Simulation summary

DFT-r2SCAN run on Li₂HfTiRhIrGeSi in R3m, No. 160 finished: net moment = 0.00 μB per atom
r2SCAN+rVV10 run on Y₃Te₄ in R3̄m, No. 166 finished: net moment = 0.00 μB per atom
r2SCAN+rVV10 run on PtAl2V2Te7 in P-3m1 finished: net moment = 0.00 μB per atom
DFT-r2SCAN run on La₂FeN₂ in I4/mmm, No. 139 (remark: the magnetic order is undecided) finished: net moment = 0.00 μB per atom
DFT-r2SCAN run on Ba₂HgO₄ in I4/mmm, No. 139 finished: net moment = 0.00 μB per atom
DFT-r2SCAN run on YMnCo₄ in P6̄m2, No. 187 finished: net moment = 1.59 μB per atom
r2SCAN+rVV10 run on ScZrTi in P6̄m2, No. 187 (remark: the magnetic order is undecided) finished: net moment = 0.00 μB per atom
DFT-r2SCAN run on RaPo in P6₃/mmc, No. 194 finished: net moment = 0.00 μB per atom
DFT-r2SCAN run on CaAg₆ in I4/mmm, No. 139 finished: net moment = 0.00 μB per atom
r2SCAN+rVV10 run on LiCa₇Lu₂BiS₄F₁₆ in I4mm, No. 107 finished: net moment = 0.00 μB per atom
r2SCANh run on Sr₂HfZrSe₂S₄ in P2₁/m, No. 11 finished: net moment = 0.00 μB per atom
HSE06+D3 run on AuS3O9F3 in P21/c finished: net moment = 0.00 μB per atom
DFT-r2SCAN run on RhNbO₄ in I4₁md, No. 109 finished: net moment = 0.00 μB per atom
DFT-r2SCAN run on Mg₂RhIrO₆ in R3, No. 146 finished: net moment = 0.20 μB per atom
DFT-r2SCAN run on TiNb4 in I4/m finished: net moment = 0.00 μB per atom
DFT-r2SCAN run on PdCu₃Be₄ in I4/mmm, No. 139 finished: net moment = 0.00 μB per atom